First-principles data

We ran r²SCAN on Ga9 Mn3 Y1 (C2/m) and found that its magnetization M is 0.67 μB/atom. When Hf2 Mn1 Pt9 (P4/mmm) (↑↓↑↓ spin stacking of (110) planes) is calculated with HSE, the magnetization M is 0.00 μB/atom.